First-principles data

At the PET-MAD-S 1.6 (machine-learned potential) level, HfTaNb2N4 in #156 shows an arithmetic mean of the Voigt and Reuss shear moduli of 206.7 GPa, a Hill-averaged Young's modulus of 489.1 GPa, an elastic stiffness c11 of 517.1 GPa, an elastic stiffness c12 of 120.5 GPa, an elastic stiffness c13 of 96.90 GPa and an elastic stiffness c33 of 662.5 GPa.
At the DFT (PBEsol) level, Sr2ScTaO6 in Pmm2 (remark: doubtful) shows an effective mass of electrons of 0.46 mₑ.
At the DFT (PBE) level, Ni7Au in #123 (-4.5% equibiaxial strain in (001)) shows an atomic volume of 11.4 Å³ per atom.
According to PET-MAD-S 1.6+D3(BJ) (machine-learned potential), ordered Zn0.8Hg0.2Te in #44 has an atomic volume of 29.2 Å³ per atom.
At the DFT (PBE) level, B2NP in #160 (+1.5% equibiaxial strain in (0001)) shows a lattice constant a of 2.958 angstrom, a length of lattice vector c of 14.42 angstrom, a theoretical density of 3.037 g cm⁻³, an average nearest-neighbor distance ⟨dNN⟩ of 1.705 angstrom, a shortest P nearest-neighbour distance of 1.871 angstrom and a distance from phosphorus to the furthest atom in its first coordination sphere of 1.960 angstrom.
According to PBE+U, VAlO3 in #161 (ferromagnetic order) has an atomic volume of 9.7 Å³ per atom.
At the DFT (PBEsol) level, HfSn3Se8 in #121 (-1.5% equibiaxial strain in (001)) shows an out-of-plane strain normal to (001) of 1.797 %.
At the DFT (PBEsol) level, B4NP3 in Pmm2 shows a formation energy per atom of -0.38 eV per atom.